Simulation summary

At the PBEsol level, TaAl (Pm-3m) shows a cell volume per atom of 16 Å³ per atom.
At the vdW-DF-cx level, Ni3N2 (R-3c) shows a cell volume per atom of 9 Å³ per atom.
According to SCAN+rVV10, CuIn₈ (I4/mmm, no. 139) (2 GPa) has a cell volume per atom of 23 Å³ per atom.
At the r2SCAN level, Sr3Hg2P4 (C2/m) (+3% biaxial strain in the (010) plane) shows a cell volume per atom of 26 Å³ per atom.